Compound, Symmetry, System, Functional, Remark, Result
Ir, Fm-3m, "Zn on Ir's site at the 1/2⟨110⟩ 60° dislocation, Burgers vector 1/2⟨110⟩, line along ⟨110⟩, glide plane (111), one defect per 8.1 Å of line", PBEsol, -, distance of the lowest-energy site from the dislocation core centre 3.6 Å
aqueous cleavage of the Si-N bond of SiCl(OH)2-NHSiH3 (a cluster model of nitride with leftover Cl) by HF2⁻ with NH4⁺, -, "with 3 extra water molecules treated explicitly, 1 mol L⁻¹ preassembled etchant, via an associative pathway", LC-ωPBE-D3(BJ)/SMD//B3LYP-D4, this method missed its lab check; the change with temperature is unreliable; ωB97M-V's Si-N barriers are far below those from measured etch rates, log10 of the per-bond transition state theory rate in s⁻¹ at 80 °C with 1 M preformed etchant complex 4.2
alpha-Al2O3, R-3c, "Mg on Al's site next to interstitial Cu, charge -1, spin 1/2, about C3 symmetry, nucleus: O with 3 Al at 1.79 to 1.85 Å and 1 Mg at 2.20 Å, 1.79 Å from the atom with the most spin, mean of 3 alike", r²SCAN on HSE06 geometries, this charge is never the stable one, nuclear quadrupole coupling constant of ¹⁷O 2.70 MHz; atomic spin population (Voronoi partitioning) 0.015 electrons
"gallium zinc oxide (amorphous, 1 Ga per 2 Zn)", -, "O atom (of a hydroxyl; neighbours Zn at 2.04 Å (which has 4 O), Zn at 2.05 Å (4 O), Zn at 2.12 Å (4 O); H at 0.979 Å; 0.98 Å from the defect) at interstitial H (charge +1; as a hydroxyl; nearest metals Zn at 2.3 Å, Zn at 2.4 Å, Ga at 2.5 Å, Zn at 2.5 Å and Zn at 2.5 Å), broadened by 1 eV, energy scale aligned to the experimental peak of ZnO", LAK with a full core hole on r²SCAN geometries, such values missed their lab check; a learned potential made the glass, "X-ray absorption onset E_onset at the O K edge (0.25 Mb criterion) 533.71 eV; intensity-weighted mean energy of the O K-edge absorption (528–548 eV) 539.25 eV; energy of the 1st of 2 peaks in the oxygen K-edge X-ray absorption spectrum 536.7 eV; E_peak (O K-edge XAS, 2nd of 2 peaks) 538.9 eV"
"gallium zinc oxide (amorphous, 5 Ga per 1 Zn)", -, "Ga atom (bonded to 4 O at 1.78 to 1.85 Å), undefected host, quenched structure no. 4", r²SCAN with semicore states, such values missed their lab check; a learned potential made the glass, gallium-71 quadrupolar coupling C_Q -13.8 MHz
a-InGaZnO (In:Ga:Zn = 2:1:2), -, "O atom (bonded to 1 In and 3 Zn; 3.63 Å from the defect) at interstitial H (charge +1; as a hydroxyl; nearest metals Zn at 2.5 Å, In at 2.6 Å, In at 2.7 Å, Zn at 2.9 Å and In at 3.1 Å)", r²SCAN, "not checked against measurements; a learned potential made the glass; without the cell's charged background, about 0.2 eV higher per unit of positive charge; with the core hole its sign may differ", initial-state contribution to the O 1s binding energy shift from the average over O atoms in the defect-free film -0.15 eV; initial-state O 1s core-level binding energy shift relative to the same atom in the defect-free structure 0.04 eV
gas-phase dissociative electron attachment e⁻ + ScH(iPr)2 → Sc(iPr)2⁻ (rearranged) + H, -, -, CCSD(T)//ωB97X-D3(BJ), not checked against measurements; spin-contaminated, thermochemical threshold Eth(0 K) 2.39 eV
molybdenum disilicide, I4/mmm, "(001) cleavage with V replacing Mo atoms at the fracture plane, C11b structure, 2.44 V per nm² or 1 per 4 primitive cells of the plane, charge-neutral cell, cleaved between atomic planes 1.33 Å apart, Si-terminated on both sides", r²SCAN, -, unrelaxed separation energy at an opening displacement of 0.25 Å 0.389 J m-2; unrelaxed separation energy at an opening displacement of 0.45 Å 1.005 J m-2; unrelaxed separation energy at an opening displacement of 0.58 Å 1.450 J m-2; unrelaxed separation energy at an opening displacement of 0.65 Å 1.691 J m-2; unrelaxed separation energy at an opening displacement of 0.9 Å 2.513 J m-2; unrelaxed separation energy at an opening displacement of 1.4 Å 3.777 J m-2
amorphous Ga-Zn oxide (Ga:Zn = 1:5), -, "O atom (bonded to 4 Zn; 2.84 Å from the defect) at interstitial H (charge +1; as a hydroxyl; nearest metals Zn at 2.4 Å, Zn at 2.5 Å, Zn at 2.5 Å, Zn at 2.6 Å and Zn at 2.6 Å)", LAK on r²SCAN geometries, such values missed their lab check; a learned potential made the glass, ¹⁷O quadrupolar coupling constant C_Q -1.11 MHz
adsorbed Bi cluster of size n = 2 on Ag(111), -, most stable horizontal arrangement, r²SCAN+rVV10, -, "minimum Bi-Bi interatomic distance in the cluster 3.01 Å; closest contact with a surface Ag atom 2.84 Å; cluster charge by Bader (QTAIM) partitioning 0.18 e; net Hirshfeld spin moment of the cluster 0.0 μB; E_adh, frozen free-cluster reference (positive = bound) 3.43 eV"
HfZrO4, Pc, "La on Zr's site next to W on Hf's site, polar orthorhombic phase, Hf and Zr in alternate (001) planes, charge 0, spin 1/2, about C1 symmetry, nucleus: Hf with 7 O at 2.04 to 2.25 Å, 3.84 Å from the atom with the most spin", DD-PBE0 on HSE06 geometries, hardly checked against measurements for such a metal; the isotropic part lacks core polarization, ¹⁷⁷Hf isotropic hyperfine parameter a_iso 4.36 MHz; ¹⁷⁷Hf dipolar HFC A_dip (A∥ = A_iso + 2A_dip) 0.45 MHz
monoclinic ZrO2, P21/c, "Ta on Zr's site next to Y on Zr's site, charge -1, spin 1/2, about C1 symmetry, nucleus: Zr with 7 O at 2.01 to 2.31 Å, 3.93 Å from the atom with the most spin", DD-PBE0 on HSE06 geometries, not checked against measurements, ⁹¹Zr nuclear quadrupole coupling constant (NQCC) -28.2 MHz